First-principles data

With RPBE//rev-vdW-DF2, we obtain for adsorbed cyclopentadiene (C5H6) on Ru(10-11) (remark: the same calculation in rev-vdW-DF2 missed its lab check; some starts fell apart, so it may be short-lived) an adsorption energy (negative if bound) of -1.08 eV and a formation energy (against CH4(g) and H2(g)) of 5.42 eV.
With ωB97M-V//r²SCAN+rVV10, we obtain for adsorbed HfCl4 on bare amorphous HfO2 (adsorbed without dissociation, 0.84/nm²) (remark: not checked against measurements; partly dissociated, with a bond stretched by over 18%; one small patch, and a learned potential made the glass; at best metastable, as a reacted form is lower in r2SCAN+rVV10) an adsorption energy (negative if bound) of -3.96 eV.